First-principles data

crystal  symmetry  case  functional  result
Ba5CrN5  C2/m  -  r2SCAN  formation enthalpy -0.93 eV atom⁻¹
Mn5Ga2Al intermetallic  I4/mmm  (116) surface  r2SCAN  workfunction 4.31 eV